Computed values

Sr2CdO3 [Imm2], Hg substituting for Cd, 1 in 5; SOGGA (remark: doubtful: it includes the strain energy of another functional's geometry); substitutional energy 1.08 eV